Simulation summary

compound, case, functional, remark, result
addition MoO₂F₂(g) + H₂(g) → Mo(OH)₂F₂(g), -, ωB97X-D3(BJ), -, Hirshfeld atomic charge on molybdenum in reactant 1 1.10 e; H–H distance of the second reactant's reacting bond 0.76 Å; second-reactant H–H Mayer bond order for the bond that reacts 1.00
CO adlayer on Si-terminated CoSi₂(111), periodic surface cell of 1.12 square nanometres, r²SCAN+rVV10//rev-vdW-DF2, "not checked against measurements; the surface itself rearranges; at best metastable in rev-vdW-DF2; a forced packing, past saturation", "ΔE_ads per adsorbate (mean, 14.3 nm^-2, negative = exothermic) -0.63 eV"
gas-phase dissociation SnF4(OH2)⁺ (in loosely held pieces) → SnF4⁺ + H2O, -, ωB97M-V//ωB97X-D3(BJ), not checked against measurements; DFT may falsely share the charge between the ion's pieces, ΔE of dissociation at 0 K 2.75 eV
amorphous In-Ga oxide (In:Ga = 1:1), "O atom (bonded to 1 In and 2 Ga at 1.86 to 2.18 Å), defect-free, quenched sample 3", r²SCAN with semicore states, such values missed their lab check; a learned potential made the glass, C_Q (e²qQ/h) of ¹⁷O 5.67 MHz